At the HSE level, a Lu dopant on a Ti site (LuTi) (8-fold site) in D88 Ti5Si3 (1 in 20) shows an energy of substitution of 2.02 eV.
At the r²SCAN level, a Rh dopant on a Co site (RhCo) (11-fold site) in Co3Zn2Ge2 in R-3m (1 in 12) shows a mean density of states in a window of roughly ±0.4 eV centred on EF of 0.621 states/eV per atom.
At the optB86b-vdW level, Mg substituting for Ni in B2 NiAl in Pm-3m (1 in 16) shows a mean density of states in a window of roughly ±0.4 eV centred on EF of 0.407 states/eV per atom.
At the HSE level, Cs2MoO2S2 in C2/c shows a calculated band-gap energy of 3.39 eV.